When hafnium-site technetium in monoclinic hafnia [P2_1/c] (total magnetic moment 1 μB for q = -4 and 0 μB for q = -5) is calculated with HSE06 hybrid DFT (remark: one charge is never the lowest (negative U); such values missed their lab check), the lattice relaxation energy in charge state -4, starting from the relaxed structure of charge state -5 is 0.86 eV, the Huang–Rhys factor S for relaxation in charge state -4 from the geometry of charge state -5 is 23, the effective phonon energy ħΩ in charge state -4, along the -4/-5 configuration coordinate is 29 meV, the lattice relaxation energy in charge state -5, starting from the relaxed structure of charge state -4 is 0.81 eV, the Huang–Rhys factor S for relaxation in charge state -5 from the geometry of charge state -4 is 22 and the effective phonon energy ħΩ in charge state -5, along the -4/-5 configuration coordinate is 28 meV.